1. CaIn2TeS3 (C2): GAM (remark: doubtful: it includes the strain energy of another functional's geometry) ΔE_mix vs. I422 CaIn2Te4 and I422 CaIn2S4 9.403 meV atom⁻¹